DFT results

Ni3Pt4 in R3 / r²SCAN / bulk modulus 217 GPa
Ca3Zn2O5 in Pbam / r²SCAN / density 4.17 g/cm³ / energy above competing phases 65 meV/atom / cohesive energy 4.86 eV/atom
Cu2ReCl6(01-12) surface in P-3 / r2SCAN+rVV10 / surface energy 0.21 J/m2
NaNiO2 (sodium nickel dioxide) in C2/c / r2SCAN+U / density 4.83 g/cm³; vs lab value: NaNiO2 (monoclinic low-temperature form, C2/m): density = 4.72 g/cm³